DFT results

With r2SCAN meta-GGA, we obtain for In₃Ni₂ in P3̄m1 a product of λ and the phonons' mean square energy of 44.4 meV² and a logarithmic mean energy of the phonons that couple in r2SCAN, with any correction for spin-orbit coupling of 14.6 meV. With r2SCAN meta-GGA, we obtain for Ga₃Pt₈Pr₃ in C2/m a product of λ and the phonons' mean square energy of 48.5 meV² and a logarithmic mean energy of the phonons that couple in r2SCAN of 8.1 meV.